DFT results

| compound | symmetry | case | theory | remark | result |
|---|---|---|---|---|---|
| Al2S3 | R-3c | - | DFT-PBE | - | bulk modulus B_0 96 GPa |
| Sc3AlN4 | Pmmm | +1.5% biaxial strain in the (100) plane, other dimensions held | DFT-PBEsol | without LO-TO splitting | highest phonon wavenumber at q = 0 (without LO–TO splitting) 663 cm^-1 |
| iron mononitride | #225 | - | WC | not the ground state | total magnetic moment per atom 0.9 μB/atom |
| SnCo2Li | #225 | - | BLYP | - | lowest q = 0 optical phonon frequency ν_opt (minus sign if imaginary) 169.1 cm^-1 |